First-principles data

crystal & space group & system & functional & result \\
\hline
Ti2GeO & Cmmm & - & DFT-PBEsol & a 5.456 Å; lattice parameter b 7.312 Å; unit cell dimension c 2.815 Å; mass density 5.451 g/cc; ⟨d$_{NN}$⟩ 2.152 Å \\
Ta$_{2}$WMo$_{2}$ & Fmmm & +3% biaxial strain in the (001) plane & DFT-PBEsol & a 3.270 Å; lattice parameter b 4.703 Å; unit cell dimension c 21.81 Å; mass density 14.61 g/cc; ⟨d$_{NN}$⟩ 2.693 Å; shortest W–neighbor distance in the first coordination shell 2.669 Å \\
ordered W$_{0.25}$Mo$_{0.75}$S$_{2}$ & P-6m2 & +0.5% biaxial strain in the (0001) plane & PBE+D3(BJ) & a 3.165 Å; unit cell dimension c 24.13 Å; mass density 5.776 g/cc; ⟨d$_{NN}$⟩ 2.404 Å; shortest W–neighbor distance in the first coordination shell 2.410 Å; longest W–neighbour distance in the first coordination sphere 2.410 Å \\
ordered Pd$_{2}$Ge$_{0.5}$Si$_{0.5}$ & P-6 & - & DFT-PBEsol & a 6.564 Å; unit cell dimension c 6.917 Å; mass density 10.16 g/cc; ⟨d$_{NN}$⟩ 2.478 Å; shortest Si–neighbor distance in the first coordination shell 2.427 Å; longest Si–neighbour distance in the first coordination sphere 2.579 Å \\